Calculated properties

the Σ51 (551)[1-10] symmetric tilt grain boundary in CsCl-type NiAl
functional: r2SCAN
remark: may depend on the cell's size
radius of the largest interstitial hole, to the nearest nucleus: 2.00 Å

Σ57 (871)[-111] symmetric tilt grain boundary in fcc Cu
functional: r2SCAN
remark: a lower structure may exist; may depend on the cell's size
radius of the largest interstitial hole, to the nearest nucleus: 1.93 Å

Σ99 (7 7 10)[1-10] symmetric tilt grain boundary in bcc W
functional: r2SCAN
radius of the largest interstitial hole, to the nearest nucleus: 2.14 Å

asymmetric 70° intergranular boundary (10 -6 -4 1)/(8 -6 -2 -9) in Ru (hcp)
functional: r2SCAN
radius of the largest interstitial hole, to the nearest nucleus: 2.11 Å

asymmetric 51.7° grain boundary (6 -8 5)/(2 0 -1) (Σ25) in CsCl-type RuAl
functional: r2SCAN
radius of the largest interstitial hole, to the nearest nucleus: 2.13 Å

asymmetric Σ3 (55-7)/(-1-13) tilt boundary about [1-10] in face-centred cubic iridium
functional: r2SCAN
radius of the largest interstitial hole, to the nearest nucleus: 2.13 Å

Σ5 (110)/(7-10)[001] asymmetric tilt grain boundary in bcc Ta
functional: r2SCAN
remark: may depend on the cell's size
radius of the largest interstitial hole, to the nearest nucleus: 2.26 Å

(10-11) twin boundary in WC-type MoP
functional: r2SCAN
radius of the largest interstitial hole, to the nearest nucleus: 2.07 Å